DFT results

Formula, Case, Method, Remark, Lowest harmonic frequency in the band [cm-1], Upper end of the band's harmonic frequency range [cm-1]
Si(001)-2×1 surface without adsorbates, "band of the antisymmetric deformation of SiH3 bonded to Si (mixed with the scissor of SiH2 bonded to C and Si; 2 modes per cell) at the reacting site after the step Si2H6(g) → Si2H5* + H* (at the two atoms of one dimer (bare Si and bare C)), 2.4 nm² cell", r2SCAN+rVV10, the product may have lower forms, 919, 927
"hydroxylated α-cristobalite SiO₂(101) (single silanols, 4.9 OH/nm²)", "band of the skeletal bend at C bonded to Mo and O (mixed with the skeletal bend at Mo bonded to five C and O; antisymmetric Mo-C stretch of C bonded to Mo and O; the 4th highest in wavenumber of 4 such; 5 modes per cell) at the reacting site after the step Mo(CO)6 → Mo(CO)5* + CO, 1.6 nm² cell", r2SCAN+rVV10, "such values missed their lab check in r2SCAN+rVV10; the product may have lower forms; less sure, as it couples to atoms that were held", 333, 394